Computed values

Sr$_6$MgAg intermetallic in I4/mmm, (100) face, film thickness 8.6 Å by DFT-HSE06 → electron work function 2.64 eV
BaPd$_2$Au intermetallic in R$\bar{3}$m, (10$\bar{1}$0) face, film thickness 6.7 Å by DFT-PBEsol → surface energy 1.14 J/m²
TiTa intermetallic in Cmmm, (100) face, film thickness 9.3 Å by DFT-HSE06 (remark: doubtful: the cells may differ in a second way, such as a distortion that only some of them made, so their differences needn't come from the stated change) → near-Fermi-level density of states (DOS, window half-width ≈ 0.2 eV) 1.060 states/eV per atom
Y6ScAlN8 in P2/m, neutral Sc interstitial, 32-atom cell, from the pure elements by SOGGA (remark: doubtful: it includes the strain energy of another functional's geometry) → formation energy E$_f$ -0.19 eV